Computed values

- GaAl4As3Sb2 (space group R3m): LAK (remark: doubtful: it includes the strain energy of another functional's geometry) formation energy -0.4 eV per atom
- Ta4CO3 (space group Pm-3m): TM formation energy -1.0 eV per atom